| crystal | system | method | remark | binding energy (positive if bound) relative to 2 separate atoms of interstitial F 5.9 Å into the amorphous SiO2 (Fermi level at mid-gap of orthorhombic Hf0.5Zr0.5O2) [eV] | binding energy (positive if bound) relative to 2 separate atoms of interstitial F 5.9 Å into the amorphous SiO2 (Fermi level at the CBM of orthorhombic Hf0.5Zr0.5O2) [eV] |
|---|---|---|---|---|---|
| O vacancy with added 2 F near the interface of orthorhombic Hf0.5Zr0.5O2(100) on amorphous SiO2 | at a depth of 0.3 Å in orthorhombic Hf$_{0.5}$Zr$_{0.5}$O$_{2}$, measured from interface 1 | r²SCAN | one site in one model; not checked against measurements | 4.48 | 1.20 |